## SrCaFeNbO6 (space group C2/c)
HSE06 results
mean AM spin splitting at the HSE06 level: 0.097 eV

## F4HgMn (space group I41md, tetragonal)
a study of an altermagnet's splitting in HSE06 (with r²SCAN's k-mesh correction) results
remark: from a coarse k-mesh
mean AM spin splitting at the HSE06 level: 0.049 eV

## AsNiO5V (space group Pnma, orthorhombic)
a test of r²SCAN+U's magnetic order (no splitting calculated) results
mean AM spin splitting at the HSE06 level: 0.000 eV

## α-silver(II) fluoride (space group Pbca, orthorhombic)
HSE06 results
mean AM spin splitting at the HSE06 level: 0.035 eV

## CsMn2Sb2Tl (space group P4mm, tetragonal)
a test of r²SCAN+rVV10's magnetic order (no splitting calculated) results
remark: not an altermagnet
mean AM spin splitting at the HSE06 level: 0.000 eV

## InO4Os (space group P21/c, monoclinic)
a test of r²SCAN's magnetic order (no splitting calculated) results
remark: not an altermagnet
mean AM spin splitting at the HSE06 level: 0.000 eV

## Cu2La2O5 (space group Cc, monoclinic)
HSE06 results
mean AM spin splitting at the HSE06 level: 0.031 eV

## MnO5SiYb (space group P-1, triclinic)
a test of r²SCAN's magnetic order (no splitting calculated) results
remark: not an altermagnet
mean AM spin splitting at the HSE06 level: 0.000 eV